According to r2SCAN+rVV10, the potassium lithium copper iodide KLi2CuI4 [I-42m] has an energy above the ground-state hull of 52 meV atom⁻¹, a cohesive energy per atom of 2.87 eV/atom, a density ρ of 4.04 g/cm3 and a spin-orbit-corrected formation energy per atom of -1.088 eV/atom. At the r2SCAN+rVV10 level, the rubidium iron sulfide Rb3FeS3 [Cmce] shows a density of states effective mass for electrons of 14 m₀, an effective DOS N_c (T = 300 K) of 1.3e+21 cm⁻³, an energy of the next same-spin conduction band above the lowest conduction band of 0.00 eV, a m_h of 9.5 m₀, a DOS effective mass m*_DOS (holes) of 5.9 m₀ and an effective density of states at the valence band edge at 300 K of 3.6e+20 cm⁻³. At the r2SCAN level, YMg2Au4Sn intermetallic [R-3m] shows a σ_abs/V for a small spherical nanoparticle in water at λ = 400–700 nm of 14 μm²/μm³ and a σ_abs/V for a small spherical nanoparticle in water at λ = 700–1350 nm of 4.2 μm²/μm³. According to r2SCAN, VWPt2 intermetallic [Cmmm] has a density of states at the Fermi level of 0.56 per eV per atom. According to r2SCAN+U shifted to the HSE06 gap, MgMnGaO4 [P4122] has an ordinary refractive index at 589 nm of 2.01 and a n_c(589 nm) of 1.83. According to r2SCAN, Ni3PtAl4 intermetallic [P4/mmm] has a plasma energy of 6.41 eV, a √⟨v_F²⟩ of 7.10 ×10⁵ m/s, a ρλ of 8.73 ×10⁻¹⁶ Ω m², a min. plasma freq. of 6.12 eV, a largest intraband plasma frequency of 6.55 eV and a best-axis ρλ of 8.14 ×10⁻¹⁶ Ω m². According to r2SCAN+rVV10, Cs3TeF [Pm-3m] has an electron effective mass m* of 0.45 m₀. According to r2SCAN, SrV4S7 [P21/c] has an enthalpy of formation of -1.4 eV/atom. At the r2SCAN level, the calcium cadmium oxide CaCd2O3 [P-3m1] shows a VB1–VB2 splitting of 0.00 eV. According to r2SCAN+U, the manganese scandium indium fluoride MnScInF6 [P312] has a net magnetic moment μ of 0.6 Bohr magnetons per atom. According to r2SCAN+rVV10, CuH2P2O7 [C2/c] has a hole effective mass m_h* at 5° from [100] of 6.4 m₀, a hole effective mass along b of 14 m₀ and a m_h* (5° from c*) of 19 m₀. At the r2SCAN level, the uranium cobalt silicide U2Co3Si5 [Ibam] shows a density of states at the Fermi level of 0.36 per eV per atom. According to r2SCAN+U, the bismuth iron chromium oxide Bi3FeCr2O12 [C2/c] has a number of electrons in occupied 6s states per Bi atom of 1.8, a mean energy of the filled bismuth 6s states measured from the valence band edge of -7.88 eV, a number of electrons in occupied 6p states per Bi atom of 1.2, a mean energy of the filled bismuth 6p states measured from the valence band edge of -3.70 eV, a number of electrons in occupied 3d states per Fe atom of 5.7 and a mean energy of the filled iron 3d states measured from the valence band edge of -5.42 eV. At the r2SCAN level, BaRh2 intermetallic [Fd-3m] shows a magnetisation μ_0M of 0.10 T and a P(E_F) of -34 %. According to r2SCAN, CrRh5Ir2 intermetallic [I4/mmm] has a d(log moment)/d(log volume) of 2.18 and an inverse volume compressibility of 273 GPa. At the r2SCAN level, Ba4ZnSi3 [Pmm2] shows a σ_abs/V for a small spherical nanoparticle in water at λ = 400–700 nm of 16 μm²/μm³ and a σ_abs/V for a small spherical nanoparticle in water at λ = 700–1350 nm of 6.3 μm²/μm³.